DFT results

Formula	System	Theory	Remark	Result
p(2×2)-reconstructed Si(100) (initially bare, buckled dimers) after an uptake of 13.5 Cl atoms nm⁻²	one impact of a neutral 25 eV Ar atom, incident along the normal, on a line that passes 1.76 Å from Cl 2.7 Å below the top and 1.50 Å from Si 7.7 Å below the top, slab at 0 K, at the moment of the greatest force on the projectile	r2SCAN molecular dynamics	one trajectory, not a mean	force acting on the projectile 11.8 eV/Å; projectile–nearest Si distance 1.91 Å; projectile depth d below the host's uppermost atom (d < 0 above it) 6.61 Å; projectile kinetic energy Ek 4.85 eV
clean (100) surface of Si0.5Ge0.5 with a p(2×2) arrangement of buckled dimers	one impact of a neutral 50 eV Ar atom, incident along the normal, aimed at a point 0.1 Å from the middle of the widest gap between the top atoms, on a line that passes 0.51 Å from Ge 2.9 Å below the top and 1.52 Å from Ge 4.3 Å below the top, slab at 0 K, at the moment of the greatest force on the projectile	r2SCAN molecular dynamics	one trajectory, not a mean	force acting on the projectile 84.8 eV/Å; projectile–nearest Ge distance 1.40 Å; projectile kinetic energy Ek 11.88 eV
fluorinated monoclinic HfO2(-111) with 18.3 × 10¹⁴ F atoms/cm²	one impact of a neutral 50 eV Kr atom, incident along the normal, aimed at a point 0.1 Å from the highest Hf atom, on a line that passes 0.54 Å from F 1.8 Å above the top and 0.10 Å from Hf at the top, slab at 0 K, at the moment of the greatest force on the projectile	r2SCAN molecular dynamics	one trajectory, not a mean	force acting on the projectile 41.4 eV/Å; projectile–nearest Hf distance 1.83 Å; projectile depth d below the host's uppermost atom (d < 0 above it) -1.55 Å; projectile kinetic energy Ek 5.79 eV
pristine amorphous InGaZnO4 surface	one impact of a neutral 15 eV Ar atom, incident along the normal, aimed at a point 0.1 Å from the middle of the widest gap between the top atoms, on a line that passes 1.13 Å from O 1.8 Å below the top and 1.83 Å from Zn 2.4 Å below the top, slab at 0 K, at the moment of the greatest force on the projectile	r2SCAN molecular dynamics	one trajectory, not a mean; a learned potential made the glass	force acting on the projectile 11.2 eV/Å; projectile–nearest O distance 1.90 Å; projectile depth d below the host's uppermost atom (d < 0 above it) 0.60 Å
Si-CH3-capped amorphous SiO2 with 4.1 groups per nm²	one impact of a neutral 5 eV H atom, incident along the normal, aimed at a point 0.1 Å from the highest Si atom, on a line that passes 1.28 Å from H 1.7 Å above the top and 1.40 Å from C 0.8 Å above the top, slab at 0 K, at the moment of the greatest force on the projectile	r2SCAN molecular dynamics	one trajectory, not a mean; a learned potential made the glass	force acting on the projectile 14.1 eV/Å; projectile–nearest Si distance 1.17 Å; projectile depth d below the host's uppermost atom (d < 0 above it) -0.66 Å; projectile kinetic energy Ek 0.79 eV
uncovered Mo(110) substrate	one impact of a neutral 50 eV Ar atom, incident at 75° from the normal, on a line that passes 1.79 Å from Mo at the top and 1.24 Å from Mo at the top, slab at 0 K, at the moment of the greatest force on the projectile	r2SCAN molecular dynamics	one trajectory, not a mean	force acting on the projectile 11.1 eV/Å; projectile–nearest Mo distance 2.01 Å; projectile depth d below the host's uppermost atom (d < 0 above it) -1.93 Å; projectile kinetic energy Ek 46.84 eV
bare (100)-oriented TiN surface	one impact of a neutral 50 eV Ar atom, incident along the normal, on a line that passes 0.63 Å from N at the top and 1.49 Å from Ti 0.2 Å below the top, slab at 0 K, at the moment of the greatest force on the projectile	r2SCAN molecular dynamics	one trajectory, not a mean	force acting on the projectile 28.2 eV/Å; projectile–nearest N distance 1.48 Å; projectile depth d below the host's uppermost atom (d < 0 above it) -0.47 Å; projectile kinetic energy Ek 17.54 eV